Relaxed structures from a DFT study of the step O-HfCl(OH)2* + H2O → O-Hf(OH)3* + HCl (earlier: HfCl4 binds at O-H and loses Cl as HCl, then H2O replaces the grafted group's Cl with OH, releasing HCl (twice)) on α-cristobalite SiO2(101) with 4.9 single silanols per nm²

They can include metastable forms, forms that only their symmetry keeps from distorting, and reference structures, such as a clean host or a free molecule. Many lattices were held, and may come from another functional. Learned potentials proposed many of the starting structures, and made any amorphous part.

A slab (1 Cl, 17 H, 1 Hf, 66 O and 32 Si atoms), relaxed in r2SCAN+rVV10 with the first 40 atoms held:
117
Lattice="12.8567 0 0 -2.0524 12.6918 0 0 0 21" pbc="T T F"
H 7.08 2.814 4.75
H 3.353 5.987 4.75
H -0.375 9.16 4.75
H 8.755 12.333 4.75
H 1.73 0.184 5.224
H 10.859 3.357 5.224
H 7.132 6.53 5.224
H 3.405 9.703 5.224
O 5.86 1.102 6.082
Si 6.589 2.542 6.105
O 2.133 4.275 6.082
Si 2.862 5.715 6.105
O 11.262 7.448 6.082
Si -0.866 8.888 6.105
O 7.535 10.621 6.082
Si 8.264 12.061 6.105
O 9.266 0.518 6.524
O 5.539 3.691 6.524
O 1.812 6.864 6.524
O 10.942 10.037 6.524
Si 2.254 0.294 6.593
O 0 2.816 6.648
Si 11.383 3.467 6.593
O 9.129 5.989 6.648
Si 7.656 6.64 6.593
O 5.402 9.162 6.648
Si 3.929 9.813 6.593
O 1.675 12.335 6.648
O 2.383 1.84 7.04
O 11.512 5.013 7.04
O 7.785 8.186 7.04
O 4.058 11.358 7.04
Si 5.232 0.017 7.095
Si 1.505 3.19 7.095
Si 10.634 6.363 7.095
Si 6.907 9.536 7.095
O 7.806 2.577 7.164
O 4.078 5.75 7.164
O 0.351 8.923 7.164
O 9.48 12.096 7.164
Si 9.108 1.721 7.6
O 10.409 2.677 7.617
Si 5.377 4.892 7.604
O 6.68 5.848 7.616
Si 1.649 8.062 7.599
O 2.951 9.021 7.617
Si 10.781 11.238 7.601
O -0.773 12.194 7.616
O 5.246 0.661 8.577
O 1.542 3.839 8.57
O 10.639 7.011 8.574
O 6.924 10.16 8.585
O 8.939 1.135 9.1
O 5.182 4.312 9.098
O 1.441 7.456 9.08
O 10.587 10.661 9.096
Si 4.578 0.429 10.024
O 0.102 2.174 9.983
Si 0.881 3.594 10.016
O 9.202 5.379 10.033
Si 9.995 6.791 10.037
Si 6.29 9.914 10.044
O 1.762 11.694 10.01
O 5.466 8.526 10.054
O 3.58 1.633 10.396
O -0.143 4.796 10.35
O 8.993 8.008 10.388
O 5.283 11.145 10.385
Si 9.457 1.383 10.616
Si 5.689 4.523 10.623
Si 1.95 7.656 10.603
Si -1.755 10.874 10.617
O 7.154 3.879 10.83
O 3.417 7.021 10.815
O -0.292 10.219 10.821
O 10.914 0.75 10.879
O 2.099 9.229 10.946
O 9.562 2.948 10.968
O 5.822 6.089 10.994
O -1.601 12.442 10.975
O 5.77 0.444 11.134
Si 12.468 1.121 11.119
O 2.036 3.613 11.146
Si 8.684 4.299 11.129
O 11.181 6.797 11.135
Si 4.944 7.435 11.148
Si 1.249 10.596 11.092
O 7.446 9.956 11.17
Si 5.071 12.334 11.443
Si 3.362 2.773 11.542
Si -0.372 5.917 11.502
O 8.392 0.615 11.581
O 4.649 3.753 11.594
O 0.909 6.907 11.587
Si 8.796 9.128 11.552
O 10.053 10.14 11.596
O -0.163 1.785 12.589
O 8.805 4.898 12.628
O 5.201 7.999 12.639
O 1.537 11.196 12.564
H 0.735 1.729 12.947
O -0.712 5.204 12.922
O 4.747 11.646 12.934
O 3.026 2.119 12.981
H 9.688 5.108 12.959
O 8.656 8.484 13.024
H -0.364 4.319 13.074
H 4.602 8.589 13.142
H 7.879 7.943 13.195
H 5.291 10.888 13.2
H 3.721 1.635 13.473
Hf 2.741 11.398 14.057
O 4.997 0.651 14.278
O 3.86 9.737 14.301
H 5.701 1.257 14.517
H 3.633 9.15 15.029
Cl 1.423 10.937 15.946

A slab (1 Cl, 17 H, 1 Hf, 66 O and 32 Si atoms), relaxed in rev-vdW-DF2 with the first 40 atoms held:
117
Lattice="12.8567 0 0 -2.0524 12.6918 0 0 0 21" pbc="T T F"
H 7.08 2.814 4.75
H 3.353 5.987 4.75
H -0.375 9.16 4.75
H 8.755 12.333 4.75
H 1.73 0.184 5.224
H 10.859 3.357 5.224
H 7.132 6.53 5.224
H 3.405 9.703 5.224
O 5.86 1.102 6.082
Si 6.589 2.542 6.105
O 2.133 4.275 6.082
Si 2.862 5.715 6.105
O 11.262 7.448 6.082
Si -0.866 8.888 6.105
O 7.535 10.621 6.082
Si 8.264 12.061 6.105
O 9.266 0.518 6.524
O 5.539 3.691 6.524
O 1.812 6.864 6.524
O 10.942 10.037 6.524
Si 2.254 0.294 6.593
O 0 2.816 6.648
Si 11.383 3.467 6.593
O 9.129 5.989 6.648
Si 7.656 6.64 6.593
O 5.402 9.162 6.648
Si 3.929 9.813 6.593
O 1.675 12.335 6.648
O 2.383 1.84 7.04
O 11.512 5.013 7.04
O 7.785 8.186 7.04
O 4.058 11.358 7.04
Si 5.232 0.017 7.095
Si 1.505 3.19 7.095
Si 10.634 6.363 7.095
Si 6.907 9.536 7.095
O 7.806 2.577 7.164
O 4.078 5.75 7.164
O 0.351 8.923 7.164
O 9.48 12.096 7.164
Si 9.11 1.716 7.621
O 10.418 2.678 7.648
Si 5.378 4.887 7.625
O 6.689 5.849 7.647
Si 1.65 8.057 7.621
O 2.961 9.022 7.649
Si 10.781 11.233 7.623
O -0.763 12.194 7.648
O 5.248 0.672 8.59
O 1.546 3.851 8.58
O 10.638 7.023 8.585
O 6.927 10.17 8.597
O 8.93 1.114 9.127
O 5.17 4.292 9.126
O 1.431 7.438 9.11
O 10.568 10.646 9.124
Si 4.57 0.431 10.045
O 0.113 2.155 10
Si 0.876 3.597 10.034
O 1.769 11.675 10.026
O 9.206 5.365 10.054
Si 9.987 6.798 10.057
O 5.469 8.51 10.074
Si 6.283 9.919 10.063
O 3.546 1.631 10.416
O -0.176 4.794 10.362
O 8.96 8.012 10.408
O 5.247 11.146 10.397
Si 9.476 1.358 10.649
Si 1.964 7.626 10.641
Si 5.706 4.495 10.658
Si -1.744 10.847 10.651
O 7.173 3.819 10.849
O 3.434 6.962 10.843
O -0.281 10.154 10.83
O 10.934 0.691 10.903
O 9.619 2.931 11.005
O 5.873 6.069 11.034
O 2.145 9.208 10.995
O -1.548 12.421 11.021
Si 1.261 10.57 11.121
O 5.759 0.471 11.177
Si 12.491 1.098 11.156
O 2.031 3.645 11.183
Si 8.703 4.276 11.166
O 11.175 6.828 11.172
Si 4.964 7.411 11.187
O 7.433 9.988 11.211
Si -0.389 5.91 11.54
Si 5.06 12.334 11.481
O 8.403 0.602 11.636
Si 3.348 2.772 11.585
O 0.919 6.884 11.646
Si 8.778 9.127 11.598
O 4.662 3.735 11.653
O 10.061 10.126 11.657
O -0.153 1.78 12.635
O 1.521 11.184 12.606
O 8.805 4.873 12.681
O 5.221 7.978 12.691
H 0.755 1.722 13
O 2.987 2.111 13.029
H 9.698 5.076 13.021
O -0.76 5.179 12.96
O 4.729 11.639 12.983
H -0.411 4.28 13.105
O 8.616 8.473 13.078
H 7.798 7.972 13.245
H 4.606 8.569 13.197
H 5.295 10.888 13.26
H 3.687 1.62 13.534
Hf 2.713 11.373 14.12
O 4.954 0.638 14.355
O 3.854 9.713 14.363
H 5.659 1.246 14.624
H 3.635 9.119 15.102
Cl 1.367 10.887 15.99

A slab (1 Cl, 17 H, 1 Hf, 66 O and 32 Si atoms), relaxed in PBEsol with the first 40 atoms held:
117
Lattice="12.8567 0 0 -2.0524 12.6918 0 0 0 21" pbc="T T F"
H 7.08 2.814 4.75
H 3.353 5.987 4.75
H -0.375 9.16 4.75
H 8.755 12.333 4.75
H 1.73 0.184 5.224
H 10.859 3.357 5.224
H 7.132 6.53 5.224
H 3.405 9.703 5.224
O 5.86 1.102 6.082
Si 6.589 2.542 6.105
O 2.133 4.275 6.082
Si 2.862 5.715 6.105
O 11.262 7.448 6.082
Si -0.866 8.888 6.105
O 7.535 10.621 6.082
Si 8.264 12.061 6.105
O 9.266 0.518 6.524
O 5.539 3.691 6.524
O 1.812 6.864 6.524
O 10.942 10.037 6.524
Si 2.254 0.294 6.593
O 0 2.816 6.648
Si 11.383 3.467 6.593
O 9.129 5.989 6.648
Si 7.656 6.64 6.593
O 5.402 9.162 6.648
Si 3.929 9.813 6.593
O 1.675 12.335 6.648
O 2.383 1.84 7.04
O 11.512 5.013 7.04
O 7.785 8.186 7.04
O 4.058 11.358 7.04
Si 5.232 0.017 7.095
Si 1.505 3.19 7.095
Si 10.634 6.363 7.095
Si 6.907 9.536 7.095
O 7.806 2.577 7.164
O 4.078 5.75 7.164
O 0.351 8.923 7.164
O 9.48 12.096 7.164
Si 9.112 1.719 7.614
O 10.415 2.68 7.636
Si 5.38 4.891 7.621
O 6.687 5.851 7.634
Si 1.651 8.06 7.616
O 2.958 9.023 7.637
Si 10.783 11.237 7.617
O -0.764 12.193 7.636
O 5.239 0.653 8.593
O 1.551 3.843 8.577
O 10.634 7.01 8.586
O 6.908 10.156 8.6
O 8.955 1.126 9.123
O 5.195 4.317 9.13
O 1.442 7.455 9.108
O 10.581 10.674 9.126
O 0.103 2.166 9.993
Si 0.878 3.597 10.027
Si 4.574 0.437 10.052
O 9.166 5.398 10.065
Si 9.984 6.803 10.058
O 5.442 8.535 10.109
Si 6.278 9.923 10.073
O 1.762 11.692 10.074
O -0.165 4.798 10.342
O 3.563 1.646 10.411
O 8.989 8.038 10.405
O 5.267 11.163 10.418
Si 9.472 1.396 10.647
Si 1.943 7.643 10.646
Si 5.69 4.531 10.672
Si -1.76 10.884 10.659
O 7.153 3.872 10.914
O 3.411 7.001 10.878
O -0.302 10.203 10.866
O 10.926 0.755 10.954
O 9.587 2.968 10.983
O 2.1 9.22 11.008
O -1.579 12.452 11.037
O 5.833 6.098 11.055
O 5.769 0.485 11.169
Si 12.488 1.141 11.174
O 2.025 3.64 11.175
Si 8.69 4.312 11.186
O 11.17 6.809 11.168
Si 4.938 7.443 11.223
O 7.437 9.988 11.205
Si 1.241 10.587 11.155
Si -0.393 5.898 11.525
Si 5.071 12.361 11.48
O 8.4 0.638 11.627
Si 3.345 2.778 11.577
O 4.64 3.759 11.646
O 0.898 6.887 11.636
Si 8.784 9.143 11.593
O 10.047 10.159 11.655
O -0.106 1.84 12.632
O 1.516 11.17 12.648
O 8.861 4.888 12.697
O 5.205 7.994 12.723
H 0.827 1.81 12.944
O -0.758 5.148 12.933
O 2.98 2.114 13.014
H -0.439 4.229 13.032
H 9.777 5.078 12.987
O 4.736 11.701 12.993
O 8.622 8.495 13.071
H 7.794 8.008 13.234
H 4.63 8.639 13.227
H 5.256 10.917 13.279
H 3.675 1.593 13.513
Hf 2.759 11.404 14.097
O 4.886 0.672 14.307
O 3.946 9.764 14.306
H 5.545 1.308 14.625
H 3.758 9.199 15.075
Cl 1.583 10.863 16.051
